Calculated properties

Compound, Space group, System, Method, "Average lattice thermal conductivity at 300 K for a grain size of 20 nm (BTE, r2SCAN, atomic mass of one element modified) [W/(m K)]"
ZnBeSi₂P₄, I-4, "temperature: 300, grain: 20, mass of: Zn, mass: 28.1", "Boltzmann equation in r2SCAN, with Zn's mass set to 28.1", 7.81
BeZn₃Se₄, P-43m, "temperature: 300, grain: 20, mass of: Be, mass: 65.4", "Boltzmann equation in r2SCAN, with Be's mass set to 65.4", 3.76
BeZn₃S₄, R3m, "temperature: 300, grain: 20, mass of: Be, mass: 65.4", "Boltzmann equation in r2SCAN, with Be's mass set to 65.4", 3.28
Rh2O3, R-3c, "temperature: 300, grain: 20, mass of: O, mass: 40.0", "Boltzmann equation in r2SCAN, with O's mass set to 40", 11.37
chalcopyrite SnMgAs₂, -, "temperature: 300, grain: 20, mass of: As, mass: 121.8", "Boltzmann equation in r2SCAN+rVV10, with As's mass set to 121.8", 2.11
BiScP₂O₈, I-4m2, "temperature: 300, grain: 20, mass of: Sc, mass: 88.9", "Boltzmann equation in r2SCAN, with Sc's mass set to 88.9", 2.03
Al₂SrS₄, Cccm, "temperature: 300, grain: 20, mass of: Sr, mass: 300.0", "Boltzmann equation in r2SCAN, with Sr's mass set to 300", 2.04
Mg₃Te₂S, Cc, "temperature: 300, grain: 20, mass of: Te, mass: 79.0", "Boltzmann equation in r2SCAN+rVV10, with Te's mass set to 79", 2.10
PtZnMgO₄, Imma, "temperature: 300, grain: 20, mass of: Pt, mass: 24.3", "Boltzmann equation in r2SCAN, with Pt's mass set to 24.3", 5.77
Al₂Ga₂GeO₈, C2/m, "temperature: 300, grain: 20, mass of: Ga, mass: 27.0", "Boltzmann equation in r2SCAN, with Ga's mass set to 27", 8.23
Mg3WN4, Pmn21, "temperature: 300, grain: 20, mass of: W, mass: 24.3", "Boltzmann equation in r2SCAN, with W's mass set to 24.3", 9.72
chalcopyrite AlAgSe₂, I-42d, "temperature: 300, grain: 20, mass of: Se, mass: 127.6", "Boltzmann equation in r2SCAN+rVV10, with Se's mass set to 127.6", 0.53
Al₁₀MgO₁₆, R3m, "temperature: 300, grain: 20, mass of: Al, mass: 69.7", "Boltzmann equation in r2SCAN, with Al's mass set to 69.7", 4.26
NaHoSe2, R-3m, "temperature: 300, grain: 20, mass of: Na, mass: 6.9", "Boltzmann equation in r2SCAN, with Na's mass set to 6.9", 1.87
GaZn₂AgTe₄, Cm, "temperature: 300, grain: 20, mass of: Zn, mass: 112.4", "Boltzmann equation in r2SCAN+rVV10, with Zn's mass set to 112.4", 0.91